Computed values

Crystal; Case; Theory; Remark; Result
Cl-terminated Si(001)-(2×1) under −1.5% in-plane strain; "reaction SiH4(g) + Cl* → H* + SiH3Cl(g) (exchange with a surface group; the two bonds swap partners) at a surface Si atom, 2.29 nm² cell"; ωB97M-V//r2SCAN+rVV10 with a CCSD(T) cluster correction; not checked against measurements; "activation energy with respect to the adsorbed reactant 1.78 eV; apparent barrier referenced to separated reactants 1.63 eV; reverse barrier from the adsorbed products 1.61 eV"
adsorbate-free MgO(100); etch step NF3(g) → F (on 1 Mg) + NF2 (on 3 Mg and 1 O) (NF3 breaking its N-F bond), 1.41 nm² cell; rev-vdW-DF2//r2SCAN+rVV10; not checked against measurements; "reaction barrier measured from the adsorbed initial state 0.85 eV; ΔE‡ measured from the separated reactants 0.62 eV; reverse activation energy 1.35 eV; Ea,overall (largest value of later-state energy minus earlier-state energy) 0.85 eV"